Computed values

A substitutional lead impurity at the silicon site in α-cristobalite silicon(IV) oxide (P4_12_12, no. 92) (1 out of 8) was studied in r2SCAN, where its unit-cell edge length a equals 5.058 angstrom, its lattice parameter c equals 7.103 angstrom, its average distance from the dopant site to its 4 nearest neighbors equals 2.032 angstrom and its relative change in volume per atom equals 5.611 %.
Pb2K3Cl8 (P-1, no. 2) was studied in r2SCAN, where its unit-cell edge length a equals 8.569 angstrom, its b equals 8.851 angstrom, its lattice parameter c equals 8.892 angstrom, its ρ_calc equals 2.745 g/cc, its nearest-neighbor distance averaged over all atoms equals 2.836 angstrom and its average nearest-neighbor distance around K (CN = 6) equals 3.150 angstrom.
argentous fluoride (AgF) (P6_3/mmc, no. 194) was studied in r2SCAN, where its unit-cell edge length a equals 3.141 angstrom, its lattice parameter c equals 6.612 angstrom, its ρ_calc equals 7.458 g/cc, its nearest-neighbor distance averaged over all atoms equals 2.454 angstrom and its average nearest-neighbor distance around Ag (CN = 6) equals 2.454 angstrom. Measurements on AgF (rock salt (B1), Fm-3m) find a density of 7.076 g/cm³.
Within r2SCAN, a substitutional selenium impurity at the arsenic site in Ga2In3P4As (I-4m2, no. 119) (1 out of 5) is found to have a unit-cell edge length a of 4.072 angstrom, a lattice parameter c of 29.12 angstrom, an average distance from the dopant site to its 4 nearest neighbors of 2.703 angstrom and a relative change in volume per atom of 0.860 %.
Within r2SCAN, Ge2Sb2SeTe4 (Cm) is found to have a unit-cell edge length a of 13.46 angstrom, a b of 5.995 angstrom, a lattice parameter c of 9.465 angstrom, a ρ_calc of 5.878 g/cc, a nearest-neighbor distance averaged over all atoms of 2.762 angstrom and a conventional unit-cell parameter β of 133.6 °.
A substitutional gallium impurity at the copper site in Cu2MgSiS4 (Pmn2_1, no. 31) (1 out of 8) was studied in HSE06, where its unit-cell edge length a equals 7.502 angstrom, its b equals 6.651 angstrom, its lattice parameter c equals 6.245 angstrom, its average distance from the dopant site to its 4 nearest neighbors equals 2.720 angstrom and its relative change in volume per atom equals 2.576 %.
A substitutional cesium impurity at the barium site (10-fold site) in Ba4OBr6 (P6_3mc, no. 186) (1 out of 16) was studied in HSE06, where its unit-cell edge length a equals 10.46 angstrom, its lattice parameter c equals 7.994 angstrom, its mean shortest interatomic distance from the doping site equals 3.011 angstrom and its relative change in volume per atom equals 1.108 %.
Within r2SCAN, PbSnS2 (R-3m) is found to have a unit-cell edge length a of 4.167 angstrom and a lattice parameter c of 40.85 angstrom.
Within r2SCAN, Sn substituting for Al (site 3 of 3) in Al6As5Sb (P-4m2) (1 in 12) is found to have a unit-cell edge length a of 4.102 angstrom, a lattice parameter c of 17.41 angstrom, an average distance from the dopant site to its 4 nearest neighbors of 2.747 angstrom and a relative change in volume per atom of 2.103 %.
Within r2SCAN, a substitutional titanium impurity at the scandium site (site 3 of 4) in InSc4YN6 (P3m1, no. 156) (1 out of 12) is found to have a unit-cell edge length a of 3.243 angstrom, a lattice parameter c of 15.78 angstrom, an average distance from the dopant site to its 6 nearest neighbors of 2.188 angstrom and a relative change in volume per atom of -1.208 %.
Within PBEsol, Np2NSb (R-3m) is found to have a unit-cell edge length a of 3.333 angstrom and a lattice parameter c of 23.88 angstrom.
Hf2Pt2AlSb (Fdd2) was studied in r2SCAN, where its unit-cell edge length a equals 8.860 angstrom, its b equals 8.866 angstrom and its lattice parameter c equals 12.53 angstrom.